GaP (gallium(III) phosphide), vacancy–tellurium complex (Vac_Ga–Te_P), charge -1, spin 1/2, about Cs symmetry, nucleus: P with 3 Ga at 2.35 Å, with the most spin
functional: DD-PBE0 on HSE06 geometries
remark: the isotropic part lacks core polarization
³¹P isotropic hyperfine interaction a_iso: 324 MHz
axial hyperfine parameter b of phosphorus-31 (with A∥ = a + 2b): 193 MHz

HfSiO4 (I41/amd), Al on Si's site next to P on Si's site, charge -1, spin 1/2, about C1 symmetry, nucleus: P with 4 O at 1.60 to 1.69 Å, part of the defect and with the most spin
functional: HSE06 hybrid DFT
remark: this charge is never the stable one; the isotropic part lacks core polarization
³¹P isotropic hyperfine interaction a_iso: 2937 MHz
axial hyperfine parameter b of phosphorus-31 (with A∥ = a + 2b): 130 MHz

GaN (gallium(III) nitride), phosphorus–beryllium complex (P_N–Be_Ga), charge 0, spin 1/2, about Cs symmetry, nucleus: P with 3 Ga at 2.24 to 2.25 Å and 1 Be at 2.25 Å, part of the defect and with the most spin
functional: DD-PBE0 on HSE06 geometries
remark: the isotropic part lacks core polarization
³¹P isotropic hyperfine interaction a_iso: 248 MHz
axial hyperfine parameter b of phosphorus-31 (with A∥ = a + 2b): 192 MHz

InP (indium(III) phosphide), vacancy–oxygen complex (Vac_In–O_P), charge -1, spin 1/2, about Cs symmetry, nucleus: P with 3 In at 2.51 to 2.53 Å, 3.98 Å from the atom with the most spin, mean of 2 alike
functional: HSE06 hybrid DFT
remark: the isotropic part lacks core polarization
³¹P isotropic hyperfine interaction a_iso: 67.9 MHz
axial hyperfine parameter b of phosphorus-31 (with A∥ = a + 2b): 7.60 MHz